We ran PBE on As2CaZn2 (space group No. 164) and found that its lowest q = 0 optical phonon frequency ν_opt (minus sign if imaginary) is 79.95 cm⁻¹.

When orthorhombic B2Ru is calculated with PBEsol, the lowest q = 0 optical phonon frequency ν_opt (minus sign if imaginary) is 137.2 cm⁻¹.

We ran PET-MAD-S 1.6 (machine-learned potential) on F6InKLi2 (space group No. 225) and found that its lowest q = 0 optical phonon frequency ν_opt (minus sign if imaginary) is -267.3 cm⁻¹.

We ran PBE on GeHfO6Sr2 (space group No. 225) and found that its lowest q = 0 optical phonon frequency ν_opt (minus sign if imaginary) is -94.10 cm⁻¹, its average high-frequency dielectric constant is 4.308, its zero-frequency electronic refractive index (directional average) is 2.075 and its ne − no is 0.000.